First-principles data

We ran DFT-r2SCAN on C diffusion along the Σ11 (113)[1-10] symmetric tilt grain boundary in fcc Rh (remark: this method missed its lab check) and found that its E(substitutional C) − E(most stable C state there) is 1.49 eV and its interstitial carbon energy relative to the most stable carbon state there is 0.00 eV.